{"formula": "vacuum-separated HfO₂ (101) slab containing 8 cation planes and constructed from the non-centrosymmetric orthorhombic structure (space group Pca2_1)", "case": "polar axis ∥ c, 1 × (O → N at the P+ surface, O → F at the P− surface)/36 Å²", "xc": "r²SCAN+rVV10", "remark": "not checked against measurements", "mean M–(μ_2-O) bond distance on the face with positive bound charge [Å]": 2.01, "⟨q_Bader⟩ of O_2c at the positive polar surface [e]": -1.29, "mean M–(μ_3-O) bond distance on the face with positive bound charge [Å]": 2.12, "⟨q_Bader⟩ of O_3c at the positive polar surface [e]": -1.33}